DFT results

| crystal | symmetry | case | method | remark | near-Fermi-level density of states (DOS, window half-width ≈ 0.2 eV) [states/eV per atom] |
|---|---|---|---|---|---|
| CuSc intermetallic | Cmcm, orthorhombic | - | PBE | - | 0.836 |
| MgCd3 intermetallic | - | film, in (0001) orientation,, ca. 10 Å thick, outermost magnesium exchanged for lithium | PBEsol | doubtful | 0.341 |